Calculated properties

Formula & Symmetry & System & experimental value & Method & Computed E_gap [eV] \\
\hline
HgZn4Se2Te3 & R3m & - & - & HISS & 0.92 \\
CoAsO4 & C2/m & two-dimensional crystal, 1 layer thick & - & TASK & 1.92 \\
ScAuIn & P63/mmc & - & - & HISS & 0.00 \\
RaPtBr2Cl4 & C2 & - & - & HSE06 & 2.50 \\
KBiO2 & C2/c & (1 0 0) face, 9.6-Å-thick slab & - & HSE06 & 3.14 \\
Mg2Si & Fm-3m & - & band gap = 0.77 eV (antifluorite, 0 K) & r²SCAN & 0.44 \\
Ca2Ga3Al & Cm & (0 1 0) face, 9.0-Å-thick slab & - & LDA & 0.00 \\
K4NiO4 & C2/m & - & - & LDA & 0.00 \\